Computed values

Within r²SCAN + Landauer transport, the Σ21 (541)[-111] symmetric tilt grain boundary in fcc Au (remark: this method missed its lab check; may depend on the cell's size) is found to have a resistance–area product (RA) of 0.123 fΩ m², a mean reflection coefficient for electrons of 9.94 % and an areal Landauer conductance of 0.8059 ×10¹⁵ S/m².

Within TASK, an O vacancy near the interface of monoclinic HfO2(001) on amorphous SiO2 (interface 2 + 1.7 Å into m-HfO2, 3 hafnium neighbours) (remark: one site in one model; a metastable level in HSE06; the same calculation in HSE06 missed its lab check) is found to have a trap energy above the monoclinic HfO2 valence band, 0/-1 transition of 5.19 eV and a trap energy above the monoclinic HfO2 valence band, -1/-2 transition of 5.24 eV.

wurtzite Al0.75Sc0.25N(0001) sandwiched between short-circuited Co(0001) electrodes (8 cation layers thick, ordered alloy with zigzag minority-cation chains, hcp Co strained to match the film, single domain, abrupt interfaces) was studied in r²SCAN+rVV10 (remark: not checked against measurements), where its principal strain ε_min of the electrode constrained to the film lattice (negative if compressive) equals -1.7 % and its maximum principal strain of the electrode matched to the film (tensile positive) equals -1.0 %.

Within r²SCAN+rVV10, a surface Zn atom (bonded to 3 O, and to O of the adsorbate; 1.6 Å below the adsorbate-free surface's top heavy atom) beside adsorbed atomic O on pristine am-InGaZnO4 surface (coverage = 0.86/nm2) (remark: one small patch, and a learned potential made the glass; a bond of the surface opens) is found to have a d_min(Zn–O) of 1.87 Å, a maximum Zn–O bond length of 2.27 Å and a bond length between surface Zn and adsorbate O of 2.13 Å.

Within PBEsol + transition-state theory with r²SCAN vibrations, Ru–Al vacancy pair in cubic ruthenium aluminide (RuAl) (Pm-3m) (remark: the same calculation in r2SCAN missed its lab check on diffusion in compounds; its lowest form is 2 × Ru vacancy plus Ru on Al's site; a lower path may exist; uses lower magnetic states in which it wasn't relaxed; an unusually large prefactor, for which the harmonic approximation is untested) is found to have a log10(D_defect / cm² s⁻¹) at 300 °C of -21.2.

The reaction B2H6(g) → BH3* + BH3* (dissociative adsorption; the two halves go to opposite ends of two neighbouring dimers) at whichever two nearby dimer atoms give the lowest path (bare Si and bare Si) on clean Si(001)-(2×1) (lateral cell area of 2.36 nm²) was studied in r²SCAN+rVV10, where its shorter of the two new B-Si bond distances in the product equals 2.01 Å and its r(B-Si) of the longer of the two newly formed bonds in the final state equals 2.04 Å.

Within LDA on r²SCAN+rVV10 geometries, a c-ZrO2 (110) slab in vacuum (Fm-3m, 8 cation layers) (H2O coverage of 3 per 36 Å² on each side) (remark: the same calculation in r2SCAN+rVV10 missed its lab check; the film left that phase as it relaxed, and what it became depends on the search; rough, as the bare film leaves this phase) is found to have an average adsorption energy E_ads per H2O molecule, referenced to the clean slab (negative if favourable) of -1.602 eV.

Be-doped wurtzite ZnO with Be on 8.33% of cation sites ((0001) film, -1% biaxial strain, one Zn44Be4O48 SQS) was studied in GGA-PBEsol (remark: the same calculation in r2SCAN+rVV10 missed its lab check), where its ordinary component of the high-frequency dielectric tensor, E ⊥ c equals 4.82 and its ε∞ (E ∥ c) equals 4.95.

Within transition-state theory on rev-vdW-DF2//r²SCAN+rVV10 (no better than guessing on published processes), the initial uptake of Mo(CO)6 after the inhibitor 2,2,6,6-tetramethyl-3,5-heptanedione (enol) (100 Pa; a layer with a one-molecule gap in each cell wherever it stays) on bare Mo(110) versus amorphous SiO2 with 4.1 OH per nm² (precursor at 10 Pa) (remark: this method missed its lab check on sticking probabilities; first steps on ideal surfaces, not a film's selectivity; one patch of a glass that a learned potential made; the slab has a lower form; this approach missed its lab check on selectivity; uptake on Mo(110) may be too high; uptake on SiO2 is rough) is found to have a log10 of the uptake selectivity for Mo(110) over SiO2 (ratio of rates) at 150 °C of 11.6, a log10 of the uptake selectivity for Mo(110) over SiO2 (ratio of rates) at 250 °C of 10.3 and a log10 of the uptake selectivity for Mo(110) over SiO2 (ratio of rates) at 350 °C of 9.3.

F in place of O at the 180° domain wall on (010) in polar orthorhombic (Pca21) Hf0.5Zr0.5O2 (with the tetragonal pattern reversed and the polar layers in register, which is locally Pbca, cations ordered in planes that alternate along c, charge +1, defect at (0.25, 0.25, 0.25) of the non-polar parent's cell, 4-fold O site, one defect per 53 Å² of wall, wall moving with oxygen crossing the cation plane) was studied in LDA on r²SCAN+rVV10 geometries (remark: not checked against measurements; uncorrected for its images' field, which can attract the wall), where its easier-direction activation barrier for a domain-wall step across the defect equals 0.847 eV, its activation energy for the domain wall to step through the defect (harder direction) equals 0.870 eV, its highest overall energy barrier for domain-wall motion past the defect in the easier direction equals 0.869 eV and its maximum cumulative energy rise as the domain wall passes the defect, harder direction equals 0.884 eV.

An O atom (bonded to 3 In and 1 Zn; 3.08 Å from the defect) at an O vacancy (charge 0; the missing O was bonded to 4 In; nearest metals In at 1.6 Å, In at 2.0 Å, In at 2.2 Å, In at 2.6 Å and Ga at 3.7 Å) in amorphous InGaZnO_x (In/Ga/Zn molar ratio 4/1/1) was studied in r²SCAN (remark: such values missed their lab check; a learned potential made the glass; it may ionize in a larger cell), where its electric quadrupole coupling constant C_Q of the O-17 nucleus equals 2.99 MHz and its quadrupolar asymmetry equals 0.23.

An O atom (bonded to 4 In; 3.14 Å from the defect) at an O vacancy holding two H (charge 0; as two H on metals; the missing O was bonded to 4 In; nearest metals In at 2.1 Å, In at 2.2 Å, In at 2.3 Å, In at 2.3 Å and In at 3.4 Å) in amorphous InGaZnO_x (In/Ga/Zn molar ratio 10/1/1) was studied in HSE06 on r²SCAN geometries (remark: such values missed their lab check; a learned potential made the glass), where its electric quadrupole coupling constant C_Q of the O-17 nucleus equals -1.85 MHz.

The reaction O-HfCl3* + H2S → O-HfCl2(SH)* + HCl (co-reactant's ligand exchange; following O-H* + HfCl4 → O-HfCl3* + HCl; the grafted Hf is bonded to one O and one OH of the surface) on α-cristobalite SiO2(101) with single silanols (one OH per surface Si) at 4.9 per nm² (lateral cell area of 1.63 nm²) was studied in r²SCAN+rVV10 (remark: the saddle covers only part of the step; the saddle may be that of another motion), where its R(Hf-S) in the transition-state geometry, new bond equals 2.49 Å, its R(H-O) in the transition-state geometry, new bond equals 0.99 Å, its R(H-Cl) in the transition-state geometry, new bond equals 1.60 Å, its transition-state interatomic distance of the S–H bond broken in the reaction equals 2.40 Å, its transition-state interatomic distance of the O–H bond broken in the reaction equals 1.15 Å and its transition-state interatomic distance of the Hf–Cl bond broken in the reaction equals 2.63 Å.

Within one-shot HSE06 on r²SCAN+rVV10 orbitals and geometries, a free-standing (010) film of 6 cation layers cut from monoclinic (P21/c) HfO2 (at -3% biaxial strain, bare) (remark: not checked against measurements; the k-mesh can miss a band edge) is found to have an ionisation potential averaged over the two faces of 9.28 eV, an E_vac − E_CBM averaged over both faces of 3.70 eV and a calculated E_gap (counting any surface states) of 5.58 eV.

gaseous Ta(SH) (name: (sulfanyl)tantalum) was studied in ωB97M-V//ωB97X-D3(BJ) (remark: a ground state's spin is unsure), where its electronic energy difference E(quintet) − E(triplet) equals 0.30 eV.

The reaction Ru(EtCp)2 → Ru(EtCp)* + EtCp* (Ru(EtCp)2 = bis(ethylcyclopentadienyl)ruthenium) at a full inhibitor layer of butanal (bound by butanal → C4H7O* + ½ H2; 4.0 per nm²) on bare W(110) (1.48 nm² cell, gas at 10 Pa) was studied in transition-state theory on optB88-vdW//r²SCAN+rVV10 (remark: not checked against measurements; from a constrained structure, not a true saddle; the final products' energy is unknown; the inhibitors move aside, over an unknown barrier; with estimated vibrations), where its log₁₀ of the net reaction rate per surface site (s⁻¹) at 150 °C, side reactions ignored equals -57.8, its log₁₀ of the net reaction rate per surface site (s⁻¹) at 250 °C, side reactions ignored equals -47.1 and its log₁₀ of the net reaction rate per surface site (s⁻¹) at 350 °C, side reactions ignored equals -39.8.

Within PBE0-D3(BJ)//ωB97X-D3(BJ), the gas-phase ion-pair formation e⁻ + VH → V⁺ + H⁻ + e⁻ (remark: not checked against measurements) is found to have a 0 K thermochemical threshold energy of 8.62 eV.

Vacancy-mediated migration of Pt in ZrN (Fm-3m) (substitutional on the N site, paired with V_N) was studied in optB86b-vdW on r²SCAN geometries (remark: not checked against measurements), where its solute–vacancy binding energy (positive = attractive) equals 0.03 eV.

Within scalar-relativistic CCSD(T), an isolated neutral F–Te atom pair (collision: head-on, energy: CM frame, electronic state: lowest found) (remark: not checked against measurements) is found to have a closest-approach distance at 1000 eV of 0.4875 Å and a closest-approach distance at 3000 eV of 0.3196 Å.

Cr at the Si position (Cr(Si)) in beta-Si3N4 (P63/m) (charge-state-specific ground-state geometry) was studied in DD-r²SCAN (remark: not checked against measurements), where its defect relaxation volume for q = 0 equals 4.6 Å³.

Gd-doped rocksalt GaN with 8.33% of the cation sites substituted (fully relaxed, single Ga44Gd4N48 SQS) was studied in r²SCAN+rVV10, where its average volume per cation equals 19.85 Å³.

Within GGA-PBEsol, polar orthorhombic HfO2 (space group 29) with a cation-site C fraction of 3.12% (zero external stress, single Hf31CO64 SQS cell, lowest-lying free (unconstrained) switching path found, 32-f.u. cell) (remark: not checked against measurements) is found to have a ΔEsw (switching barrier) of 71.5 meV per formula unit.

Within r²SCAN ΔSCF on r²SCAN+rVV10 geometries, a C atom (in CH3O2S; bonded to 3 H and S) of reacted MeSO3H (split into CH3O2S (on Co) and OH (on Co)) on clean Co(0001) surface (coverage = 1.19/nm2) (remark: its lab check passed, but had no case like this; other products may be lower) is found to have a C 1s BE (vs. EF, one-point calibration to experiment) of 285.19 eV.

Within ωB97X-D3(BJ), the product complex of the gas-phase silylation Co(tmeda)Cl2 + SiH4 → Co(tmeda)(SiH3)Cl + HCl (quartet; tmeda: tetramethylethylenediamine) is found to have a separation of the hydrogen and chlorine atoms between which the reaction forms a bond of 1.31 Å and a MBO of the H–Cl bond that forms in the reaction of 0.88.